Q: What does rev-vdW-DF2 give for the reaction MoHCp(CO)3* + O* → MoH(CO)3* + cyclo[CH(O)CHCHCHCH]* on Mo(110) (remark: this method puts whole depositions too far uphill)?
A: The reaction energy (each species adsorbed separately) is 1.44 eV.

Q: What does rev-vdW-DF2//r2SCAN+rVV10 give for the reaction HfCl4 → HfCl3* + Cl* at a full inhibitor layer of 3-hexyne (bound by hexyne → C6H9* + ½ H2; 3.2 per nm²) on clean Ru(0001) surface (1.57 nm² cell) (remark: not checked against measurements)?
A: The reaction energy (from the separated reactants to the adsorbed products) is 0.46 eV.